Calculated properties

## amorphous HfO₂ with 6.7 OH per 100 Å² of surface, tetrakis(ethylmethylamido)hafnium adsorbed, 1.19 nm² supercell, gas pressure 10 Pa
transition-state theory on HSE06-D3(BJ)//r2SCAN+rVV10 results
remark: not checked against measurements; crowded by its periodic images; includes a rearrangement of the surface; one patch of a glass that a learned potential made
log10 of the fractional coverage of physisorbed or chemisorbed intact molecules in equilibrium with the gas at 250 °C, not counting reactions: 0.0

## TiN(111) with F adsorbed at full coverage in the would-be N positions of the next layer, (cyclopentadienyl)tris(dimethylamido)hafnium adsorbed, 0.93 nm² supercell, gas pressure 10 Pa
transition-state theory on r2SCAN+rVV10 results
remark: not checked against measurements
log10 of the fractional coverage of physisorbed or chemisorbed intact molecules in equilibrium with the gas at 250 °C, not counting reactions: -8.7